Computed values

Calculations on CdHg3Zn4Se8 (R3m) with DFT-LDA yield a mixing enthalpy with respect to R3m CdZnSe2 and R3m HgZnSe2 of -1.232 meV per atom.